Within HISS, monoclinic Co2SbAsS2 (P2_1) (+3% uniaxial strain parallel to [001]) is found to have a wavenumber of the lowest-lying optical phonon at the Brillouin zone centre (negative if imaginary) of 135.2 cm⁻¹.
Within rVV10, triclinic SbP3O4F4 (P1) (same cell size and shape as SbAs3O4F4) is found to have a wavenumber of the lowest-lying optical phonon at the Brillouin zone centre (negative if imaginary) of 44.45 cm⁻¹.